Computed values

Formula & Symmetry & System & Method & Result & expt. \\
\hline
Na3Ca(SO4)2F & I222 & - & DFT (PBEsol) & theoretical direct band gap 5.36 eV & - \\
CoFe$_4$AlO$_8$ & No. 160 & - & r²SCAN+U & cell volume per atom 10.5 Å3/atom & - \\
Nb$_2$Ni$_6$Be$_9$Ga$_2$ & No. 166 & - & r2SCAN meta-GGA & E$_f$ -0.26 eV atom⁻¹ & - \\
NaZnAs & No. 194 & - & HSE06 hybrid DFT & theoretical electronic band gap 1.34 eV & - \\
Co(AsF$_6$)F$_2$ & No. 2 & - & r²SCAN+U & largest atomic magnetic moment 2.90 μ_B; magnetic polarization J 0.00 T; lowest energy among non-FM spin configurations, referenced to FM -1 meV per magnetic atom & - \\
Ba2GaNbO6 & Fm-3m & no spin & r2SCAN meta-GGA & ρ$_{calc}$ 6.75 g cm⁻³; cohesive energy per atom 5.98 eV atom⁻¹ & - \\
PbLa$_4$I$_5$ & No. 12 & - & DFT (PBE) & magnetic moment per atom 0.00 μ_B/atom & - \\
BeCN$_2$ & No. 167 & - & r2SCAN meta-GGA & magnetic moment per atom 0.00 μ_B/atom & - \\
CoNi$_3$Zn$_2$Al$_2$ & No. 123 & - & r2SCAN meta-GGA & magnetic moment per atom 0.00 μ_B/atom & - \\
Li4SmMg4Cd & P4/m & - & a learned potential, on a structure that the potential relaxed and DFT didn't & equilibrium volume V$_0$ from ML force field relaxation only (no DFT relaxation) 21.85 Å3/atom; E$_f$ (MLIP energy and geometry, not DFT-relaxed) -0.040 eV atom⁻¹; MLP-predicted formation energy with respect to competing phases for a structure relaxed by the MLP only, without DFT 72 meV per atom & - \\
Sm$_4$N & No. 221 & - & r2SCAN meta-GGA & E$_f$ -0.54 eV atom⁻¹ & - \\
Pb$_7$Te$_6$I$_2$ & No. 2 & - & DFT (PBEsol) & magnetic moment per atom 0.00 μ_B/atom & - \\
Co$_3$PdF$_{12}$ & No. 2 & - & a test of r²SCAN+U's magnetic order (no splitting calculated) & HSE06-calculated average altermagnetic (AM) splitting of opposite-spin bands 0.000 eV & - \\
BaCoIO$_6$ & No. 12 & - & r²SCAN+U & magnetic moment per atom 0.00 μ_B/atom & - \\
Sc2TiCrC4 & Immm & no spin & r2SCAN meta-GGA & cell volume per atom 10.7 Å3/atom & - \\
NaBiHf$_2$O$_6$ & No. 26 & - & HSE06 hybrid DFT & theoretical electronic band gap 4.90 eV & - \\
Li$_2$TcO$_3$ & No. 15 & double counting: following, kelvin: 600 & PBEsol+DMFT at 600 K & magnetic-ion character at the poorer band edge in DMFT, set to 0 if gapless or if a wide band determines the gap 69 % & - \\
Sc$_2$Ir$_2$In & No. 127 & - & r2SCAN meta-GGA & ρ$_{calc}$ 10.66 g cm⁻³; signed distance to the hull of all other phases (positive above) 135 meV per atom; cohesive energy per atom 5.72 eV atom⁻¹; electronic DOS g(E$_F$) 0.89 per eV per atom & - \\
Rb2LiIrF6 & Fm-3m & - & r2SCAN meta-GGA & signed distance to the hull of all other phases (positive above) 8 meV per atom & - \\
LaIr$_3$PtBe$_4$ & No. 129 & - & r2SCAN meta-GGA & ρ$_{calc}$ 12.65 g cm⁻³; cohesive energy per atom 5.80 eV atom⁻¹; electronic DOS g(E$_F$) 0.54 per eV per atom & - \\
Li2FeO3 & P31 & - & r²SCAN+U & ρ$_{calc}$ 3.90 g cm⁻³; signed distance to the hull of all other phases (positive above) 17 meV per atom & - \\
La2PtSi3 & P6/mmm & - & r2SCAN meta-GGA & cell volume per atom 22.0 Å3/atom & - \\
RbAg3Te2 & P-1 & - & r²SCAN+rVV10 & E$_f$ -0.45 eV atom⁻¹ & - \\
Si2ON2 & R3 & - & HSE06 hybrid DFT & theoretical direct band gap 6.48 eV & - \\
Re$_3$Al$_2$ & No. 139 & - & r2SCAN meta-GGA & magnetic moment per atom 0.15 μ_B/atom & - \\
CsAuS3 & C2/m & - & HSE06 hybrid DFT & theoretical direct band gap 2.32 eV & - \\
Ba$_3$Pt$_3$F$_{16}$ & No. 2 & - & r2SCAN meta-GGA & E$_f$ -2.68 eV atom⁻¹ & - \\
orthorhombic BiSbSe3 & Pnma & - & HSE06 hybrid DFT & theoretical direct band gap 1.34 eV & - \\
Li$_6$AsI$_3$ & No. 186 & - & r²SCAN+D4 & signed distance to the hull of all other phases (positive above) 40 meV per atom & - \\
RbFeF$_3$ & No. 65 & - & r²SCAN+U & largest atomic magnetic moment 3.49 μ_B; magnetic polarization J 0.00 T; lowest energy among non-FM spin configurations, referenced to FM -37 meV per magnetic atom & RbFeF3 (Pm-3m): ordered moment = 4.6 μB (for Fe); RbFeF3 (phase not stated): saturation moment per atom = 0.103 μB (1.46 K, weak spontaneous moment) \\
Cs2PtP2 & C2/m & - & HSE06 hybrid DFT & theoretical direct band gap 1.70 eV & - \\
LiGaSi$_2$O$_6$ clinopyroxene & No. 15 & - & r2SCAN meta-GGA & r2SCAN high-frequency relative permittivity 2.92 & - \\